Computed values

## CoZn5 (space group R32)
r2SCAN+rVV10 results
density of states within about 0.2 eV of the Fermi level: 0.405 states/eV per atom

## InIr2Zr (space group I4/mmm)
GGA-PBEsol results
density of states within about 0.2 eV of the Fermi level: 0.257 states/eV per atom
mean Fermi velocity: 8.065 10⁵ m/s
shear modulus (Hill average): 95.04 GPa
Young's modulus (Hill average): 248.6 GPa
elastic constant C11: 298.5 GPa
elastic constant C12: 160.4 GPa

## ZrCuIn (space group F-43m)
HSEsol results
density of states within about 0.2 eV of the Fermi level: 0.125 states/eV per atom
shear modulus (Hill average): 64.86 GPa
Young's modulus (Hill average): 163.9 GPa
elastic constant C11: 211.6 GPa
elastic constant C12: 67.12 GPa
elastic constant C44: 60.36 GPa

## GaAu2Mg (space group P4/mmm)
HSE results
density of states within about 0.2 eV of the Fermi level: 0.250 states/eV per atom

## PbPtAsO6 (space group P312)
HSE results
density of states within about 0.2 eV of the Fermi level: 0.316 states/eV per atom
shear modulus (Hill average): 66.31 GPa
Young's modulus (Hill average): 170.8 GPa
elastic constant C11: 299.3 GPa
elastic constant C12: 139.1 GPa
elastic constant C13: 78.71 GPa

## PdZr2Sb3 (space group P-4m2), (001) in-plane biaxial strain of -1.5%
GGA-PBEsol results
density of states within about 0.2 eV of the Fermi level: 0.525 states/eV per atom
energy relative to the unstrained cell: 5.361 meV/atom
mean in-plane stress, positive in tension: -2.749 GPa

## PtRuO4 (space group Cmmm), +2.4% biaxial strain parallel to (001), zero out-of-plane strain
r2SCAN+SOC results
density of states within about 0.2 eV of the Fermi level: 0.564 states/eV per atom
energy relative to the unstrained cell: 19.93 meV/atom
mean in-plane stress, positive in tension: 11.74 GPa

## Al3GaPSb3 (space group R3m)
PBEsol+D3(BJ) results
density of states within about 0.2 eV of the Fermi level: 0.042 states/eV per atom

## LaIr2GeSi (space group I4mm)
r2SCAN+rVV10 results
density of states within about 0.2 eV of the Fermi level: 0.336 states/eV per atom

## La3PAs2 (space group Immm)
LDA results
density of states within about 0.2 eV of the Fermi level: 0.102 states/eV per atom

## Al2GaAs3 (space group Immm)
LDA results
density of states within about 0.2 eV of the Fermi level: 0.470 states/eV per atom
shear modulus (Hill average): 30.86 GPa
Young's modulus (Hill average): 82.93 GPa
Poisson's ratio (Hill average): 0.344
longitudinal speed of sound in a polycrystal: 4.917 km/s
transverse speed of sound in a polycrystal: 2.399 km/s

## PdZr3 (space group Pm-3n)
GGA-PBEsol results
density of states within about 0.2 eV of the Fermi level: 1.227 states/eV per atom
shear modulus (Hill average): 29.32 GPa
Young's modulus (Hill average): 81.61 GPa
elastic constant C11: 207.1 GPa
elastic constant C12: 84.41 GPa
elastic constant C44: 17.00 GPa

## Ag3Au2 (space group C2/m)
SOGGA results
density of states within about 0.2 eV of the Fermi level: 0.259 states/eV per atom

## In3As2 (space group R-3m), on the lattice of Sc3As2
HSE results
density of states within about 0.2 eV of the Fermi level: 0.306 states/eV per atom

## V3Zr3SiAs2 (space group P-62m)
AM05 results
density of states within about 0.2 eV of the Fermi level: 0.722 states/eV per atom
spin polarisation near the Fermi level: 36.10 %
largest spin moment on one atom: 0.981 μB

## Al6PtSi2 (space group P-62m)
GGA-PBEsol results
density of states within about 0.2 eV of the Fermi level: 0.277 states/eV per atom

## W3In (space group Pm-3n)
MS-PBEl results
density of states within about 0.2 eV of the Fermi level: 0.428 states/eV per atom

## Zn5CuIr2 (space group I4/mmm), using the Ni2CuZn5 cell parameters
vdW-DF-cx results
density of states within about 0.2 eV of the Fermi level: 0.375 states/eV per atom

## FeB-type HfSi (space group Pnma), (100) in-plane biaxial strain of +1.5%
optB86b-vdW results
density of states within about 0.2 eV of the Fermi level: 0.228 states/eV per atom

## Ti2Nb2N3 (space group I4/mmm)
GGA-PBEsol results
density of states within about 0.2 eV of the Fermi level: 0.453 states/eV per atom
shear modulus (Hill average): 162.2 GPa
Young's modulus (Hill average): 406.9 GPa
elastic constant C11: 554.3 GPa
elastic constant C12: 126.9 GPa
elastic constant C13: 135.9 GPa

## AuRhTe2 (space group R-3m)
WC results
density of states within about 0.2 eV of the Fermi level: 0.220 states/eV per atom
mean Fermi velocity: 3.950 10⁵ m/s

## MgPd5Al4 (space group P4/mmm)
r²SCAN results
density of states within about 0.2 eV of the Fermi level: 0.320 states/eV per atom

## Rh6TaV (space group P4/mmm)
r²SCAN results
density of states within about 0.2 eV of the Fermi level: 0.486 states/eV per atom

## SnCd4Sb (space group P4/mmm), using the Mg4SnSb cell parameters
HISS+SOC results
density of states within about 0.2 eV of the Fermi level: 0.334 states/eV per atom

## NiSe2 (space group P-3m1)
HSE results
density of states within about 0.2 eV of the Fermi level: 0.353 states/eV per atom
mean Fermi velocity: 4.942 10⁵ m/s

## Al2AgNiRu (space group I4mm)
r²SCAN results
remark: doubtful: the average over energy may be far from the value at the Fermi level itself, and can even change the other way
density of states within about 0.2 eV of the Fermi level: 0.373 states/eV per atom

## BaZn (space group Cmcm)
WC results
density of states within about 0.2 eV of the Fermi level: 0.854 states/eV per atom
mean Fermi velocity: 3.067 10⁵ m/s

## W3FeV4 (space group Im-3m), [110]–[001] shear strain: +3.6%
WC results
density of states within about 0.2 eV of the Fermi level: 0.543 states/eV per atom
energy relative to the unstrained cell: 4.849 meV/atom
shear stress: 3.223 GPa

## MoZr3CN3 (space group Amm2)
HSE12s+SOC results
remark: doubtful: the k-mesh, or the interpolation on it, may be too coarse
density of states within about 0.2 eV of the Fermi level: 0.241 states/eV per atom

## ZnY4Si3 (space group P4/mmm)
r²SCAN results
density of states within about 0.2 eV of the Fermi level: 0.723 states/eV per atom

## ordered Zr0.25Ti0.75Si (space group Cm), +2% [100] uniaxial strain, lateral dimensions fixed
r2SCAN+D3(BJ) results
density of states within about 0.2 eV of the Fermi level: 0.352 states/eV per atom
energy relative to the unstrained cell: 4.221 meV/atom
uniaxial stress, positive in tension: 4.391 GPa

## Ta2CrIr (space group P4/mmm), -1.2% biaxial strain in the (001) plane
r²SCAN results
density of states within about 0.2 eV of the Fermi level: 0.631 states/eV per atom
mean Fermi velocity: 3.896 10⁵ m/s
energy relative to the unstrained cell: 3.283 meV/atom
mean in-plane stress, positive in tension: -2.773 GPa